Computed values

Mg2NiRu3Sn2 (F-43m, No. 216)
functional: r²SCAN
net spin moment: 0.00 Bohr magnetons per atom

BiCrOS2 (Pnma, No. 62)
functional: PBE
net spin moment: 0.00 Bohr magnetons per atom